Computed values

crystal	space group	functional	remark	calculated binding energy of the exciton associated with the optical gap [eV]
Ge₂O₃₂RhSn₁₂Ta	Fmmm	the Wannier-Mott model (on r²SCAN's masses and permittivity)	by the Wannier-Mott model	0.18
LiIn5Se8	F-43m	the Wannier-Mott model (on r²SCAN's masses and permittivity)	by the Wannier-Mott model	0.01
CdInBr3	Pnma	the Wannier-Mott model (on r²SCAN's masses and permittivity)	by the Wannier-Mott model	0.22
Se₄Te₂W₃	Cm	the Wannier-Mott model (on r²SCAN's masses and permittivity)	by the Wannier-Mott model	0.05
Ag2CdSiTeS3	Cm	the Wannier-Mott model (on r²SCAN's masses and permittivity)	by the Wannier-Mott model	0.04
AgGaMg₂Se₄	Pmn2₁	the Wannier-Mott model (on r²SCAN's masses and permittivity)	by the Wannier-Mott model	0.06
KTmZrSe4	Pnma	the Wannier-Mott model (on r²SCAN's masses and permittivity)	by the Wannier-Mott model; 4f levels left out	0.08
As₃O₁₂RbTh₂	C2/c	G0W0 with the Bethe-Salpeter equation (from r²SCAN)	-	0.62
HfHgS₆Sc₂	C2/m	the Wannier-Mott model (on r²SCAN's masses and permittivity)	by the Wannier-Mott model	0.11
RhS₆Sc₃	F222	the Wannier-Mott model (on r²SCAN's masses and permittivity)	by the Wannier-Mott model	0.09
B3 AlP	-	the Wannier-Mott model (on r²SCAN's masses and permittivity)	by the Wannier-Mott model	0.03